First-principles data

According to rev-vdW-DF2, the band of the C-H stretch of CH2 bonded to C and N (the higher in wavenumber of 2 such; 2 modes per cell) at the reacting site after the step Si-H* + Hf(NEtMe)4 → Si-Hf(NEtMe)3* + HNEtMe on Si(100)-(2×1):H with one H bonded to each Si of every dimer (1.2 nm² cell) (remark: the product may have lower forms) has a harmonic wavenumber (intensity-weighted mean) of 2959 cm-1. According to rev-vdW-DF2, the band of the bend of OH bonded to Si (the lower in wavenumber of 2 such; one mode per cell) at the reacting site after the step O-H* + SiMe3(NMe2) → O-SiMe2(NMe2)* + CH4 on amorphous SiO2 slab bearing 4.1 OH per square nanometer of surface (1.5 nm² cell) (remark: such values missed their lab check in r2SCAN+rVV10; one small patch, and a learned potential made the glass; the product may have lower forms) has a harmonic wavenumber of 1055 cm-1.